{"formula": "monoclinic Ru15HgC64O64", "sg": "C2/m", "xc": "r2SCAN+rVV10", "average volume per atom [Å³/atom]": 15.6}
{"formula": "triclinic BaMg8Cd3S12 (barium magnesium cadmium sulfide)", "sg": "P1", "xc": "r2SCANh", "average volume per atom [Å³/atom]": 24.3}
{"formula": "rhombohedral Pd3S2 (palladium sulfide)", "sg": "R32", "xc": "DFT (r2SCAN)", "average volume per atom [Å³/atom]": 17.2}
{"formula": "monoclinic Al3BN4", "sg": "Cm", "xc": "hybrid DFT (HSE06)", "average volume per atom [Å³/atom]": 9.2}